Nb3Ru4Cu (I4/mmm); hybrid DFT (HSE06); volume 15 Å³/atom
Pd9AgAu2 (P-3m1); hybrid DFT (HSE06); calculated band gap 0.0 eV